Computed values

The band of the Si-H stretch of SiH2 bonded to two O (the lower in wavenumber of 2 such; one mode per cell) at the reacting site after the step O-H* + O-SiH3* → (O)2SiH2* + H2 (earlier: SiH3(NiPr2) binds at O-H and loses NiPr2 as HNiPr2) on a-InGaZnO₄ with 6.9 surface OH sites per nm² (1.2 nm² surface cell) was studied in r²SCAN+rVV10 (remark: such values missed their lab check in r2SCAN+rVV10; one small patch, and a learned potential made the glass; the product may have lower forms), where its wave number (harmonic) equals 2112 cm-1, its anharmonic vibrational frequency in the Morse approximation equals 2030 cm-1 and its harmonic wavenumber after deuteration (H → D) equals 1518 cm-1. Within HSE06 hybrid DFT, Hf-site Nb adjacent to Hf-site Y in monoclinic hafnium(IV) oxide (charge +1, spin 1/2, about C1 symmetry, nucleus: O with 3 Hf at 2.03 to 2.16 Å, 2.74 Å from the atom with the most spin) is found to have a spin-up minus spin-down p occupation in the atom's PAW sphere of 0.054 electrons. Within HSE06 on r²SCAN geometries, an O atom (bonded to 4 Zn; 3.86 Å from the defect) at an O vacancy (charge 0; the missing O was bonded to 4 Zn; nearest metals Zn at 1.5 Å, Zn at 1.8 Å, Zn at 1.9 Å, Zn at 2.5 Å and Zn at 3.3 Å) in Ga-Zn-O in the amorphous phase (Ga:Zn at. ratio 1:5) (remark: such values missed their lab check; a learned potential made the glass) is found to have a C_Q(¹⁷O) of 2.33 MHz. Zn-site Li adjacent to O-site S in wurtzite zinc monoxide (charge 0, spin 1/2, about Cs symmetry, nucleus: Li with 3 O at 1.87 to 1.88 Å and 1 S at 2.43 Å, part of the defect, 2.43 Å from the atom with the most spin) was studied in DD-PBE0 on HSE06 geometries (remark: this charge is never the stable one), where its ⁷Li isotropic hyperfine coupling constant equals -4.62 MHz, its anisotropic ⁷Li hyperfine constant b (A∥ = a + 2b) equals 2.01 MHz, its ⁷Li quadrupolar coupling constant C_Q equals -0.39 MHz and its Voronoi spin population of the atom equals 0.028 electrons. CH3NHCH2CH2N(CH3)CH3 adsorbed on Al-terminated Ni2Al3(10-11) was studied in rev-vdW-DF2, where its shortest N–Al bond length between adsorbate and surface equals 2.13 Å, its longest C-N bond length in the adsorbate equals 1.50 Å and its C–C bond length in the adsorbate equals 1.53 Å. Within RPBE//rev-vdW-DF2, the reaction SiH3CH3* → CH3* + SiH3* on Ni/Si-terminated NiSi(111) precovered with 2.6 Si per nm² (1.16 nm² cell) is found to have an E_TS − E(separately adsorbed products) of 2.57 eV and a saddle-point energy with respect to the gaseous reactant of 1.99 eV. Within r2SCAN meta-GGA, antipolar orthorhombic Pbca ZrO₂ (epitaxially strained to the (101) plane of the polar phase at -3% biaxial strain, in its own lowest-energy orientation) (remark: not checked against measurements) is found to have a minimum pseudocubic lattice parameter of 4.920 Å, an intermediate-length cell edge in the pseudocubic setting of 5.083 Å and a longest edge of the pseudocubic cell of 5.266 Å. Si-site Al adjacent to Si-site Be in 4H-carborundum (4H polytype, charge -1, spin 1, on the hexagonal site of Si and the hexagonal site of Si, about C1 symmetry, nucleus: C with 3 Si at 1.86 to 1.87 Å, with the most spin) was studied in r²SCAN on HSE06 geometries (remark: the ground state is unsure), where its Voronoi spin population of the atom equals 0.478 electrons. Within rev-vdW-DF2//r²SCAN+rVV10, acetone adsorbed on Si(111), with one H on each top Si atom (adsorbed without dissociation, 0.87/nm²) (remark: not checked against measurements; at best metastable, as a reacted form is lower in r2SCAN+rVV10) is found to have an adsorption energy, defined as E(adsorbate/surface) − E(surface) − E(free adsorbate) of -0.24 eV. an excess chlorine atom in a-W₂C (averaged over cells, excluding ZPE) was studied in PBEsol on rescaled r²SCAN geometries (remark: not checked against measurements; the glass itself settled at a saddle, which makes this unsure; for H in metallic glasses such barriers are mostly above the measured ones; a learned potential made the glass), where its activation energy for permeation per atom relative to Cl₂ gas equals 5.05 eV. Within PBEsol on HSE06 geometries, C on N's site next to a vacancy of B in h-BN (space group P63/mmc) (at the measured lattice, charge -1, spin 1/2, about C1 symmetry, nucleus: N with 3 B at 1.42 to 1.63 Å, part of the defect, 2.82 Å from the atom with the most spin) (remark: a lower, rearranged state exists) is found to have an a_iso(¹⁴N) of 0.13 MHz, a dipolar hyperfine coupling T of ¹⁴N (A∥ = A_iso + 2T) of 0.39 MHz, a ¹⁴N nuclear quadrupole coupling constant of -2.45 MHz and a Voronoi spin population of the atom of 0.005 electrons. the vapor-phase ligand metathesis of GaF₃ with GeH₄ giving GaHF₂ and GeH₃F was studied in transition-state theory with Eckart tunneling on PW6B95-D3(BJ)//ωB97X-D3(BJ) (remark: not checked against measurements), where its log10 k_HPL at 100 °C (k in cm³/molecule/s) equals -16.1, its log10 k_HPL at 200 °C (k in cm³/molecule/s) equals -15.3, its log10 k_HPL at 300 °C (k in cm³/molecule/s) equals -14.8 and its log10 k_HPL at 400 °C (k in cm³/molecule/s) equals -14.4. Within r²SCAN+rVV10//rev-vdW-DF2, H₂ on Mo(321) with 1.8 preadsorbed C₆H₆ per nm² (supercell area of 1.67 nm²) (remark: the same calculation in rev-vdW-DF2 missed its lab check on clean surfaces; it may split as it lands; the clean surface's cell may differ in width) is found to have an E_ads − E_ads(clean surface), positive if weaker of 0.16 eV. the C_Ga defect near the Al₂O₃-on-GaN(0001) interface (Al₂O₃/GaN interface 1, gallium-polar (0001) orientation of the GaN, 5.9 Å into the GaN) was studied in TASK (remark: one site in one model; one charge is only metastable; the same calculation in HSE06 missed its lab check), where its +2/+1 CTL relative to the GaN VBM equals -0.22 eV and its 0/-1 CTL relative to the GaN VBM equals 3.55 eV. Within HSE06+D3(BJ)//r²SCAN+rVV10, Pd_6 adsorbed on F-covered α-cristobalite SiO₂(101) (4.9 F/nm²) (lowest-energy structure found, unreacted with the surface) (remark: the same calculation in r2SCAN+rVV10 missed its lab check; an atom lies within the surface) is found to have an energy per atom to break the cluster up completely into isolated adatoms on the surface of 1.28 eV. An O atom (bonded to 3 Al at 1.74 to 1.96 Å; 2.8 Å from the defect's centre; 2.2 Å into the amorphous Al2O3 from the interface) at an O vacancy with added S (charge 0; 0.1 Å into the amorphous Al2O3 from the interface) in a stack of all-amorphous Al₂O₃-on-InGaZn₄O₇ stack was studied in PBEsol ΔSCF on HSE06 geometries (remark: atoms' shifts narrowly missed their lab check; one small model of the interface; includes a wider rearrangement of the stack), where its O 1s BE shift (reference: mean peak position inside the amorphous Al₂O₃, defect absent) equals -0.74 eV, its O 1s binding energy shift due to initial-state effects, relative to the line averaged over the interior of the amorphous Al₂O₃ before the defect is introduced equals -0.45 eV and its ΔBE(O 1s), final-state component, w.r.t. avg. BE inside defect-free a-Al₂O₃ equals -0.29 eV.